Calculated properties

AgCu$_{2}$Al (space group Pm) by PBEsol => density of states within about 0.4 eV of the Fermi level 0.282 states/eV per atom
Ti3WAl2 (space group P4/mmm) by HSE06 => density of states within about 0.4 eV of the Fermi level 0.432 states/eV per atom
Sn$_{3}$GeSi$_{12}$ (space group Cm) by r2SCAN (remark: doubtful: the average over energy may be far from the value at the Fermi level itself, and can even change the other way) => density of states within about 0.4 eV of the Fermi level 0.101 states/eV per atom
Sr$_{4}$Zn (space group Pm$\bar{3}$m), Ga$_{Zn}$ defect, 1 out of 8 by optB88-vdW => density of states within about 0.4 eV of the Fermi level 1.260 states/eV per atom